Simulation summary

When Ag₂MgSiSe₄ (space group I4̄) is calculated with HSE06, the calculated band gap is 2.20 eV.